Simulation summary

Crystal & Space group & Theory & Computed widest gap near the Fermi level [eV] & Computed gap between filled and empty levels [eV] \\
\hline
monoclinic ordered Mg$_{0.2}$Cd$_{0.8}$Se$_{0.2}$Te$_{0.8}$ & Cm, no. 8 & HSE06 & 1.791 & 1.791 \\